Simulation summary

Compound & Symmetry & Functional & Result \\
\hline
TlFe$_2$PdBr$_8$ & Cm & r²SCAN+U+rVV10 & nearest-neighbour Fe–Br distance 2.33 angstrom; nearest-neighbour Pd–Br distance 2.59 angstrom; nearest-neighbour Tl–Br distance 3.21 angstrom \\
Au6Zn2Sn & C2/m & r²SCAN & DOS at the Fermi level (SOC included) 0.30 per eV per atom \\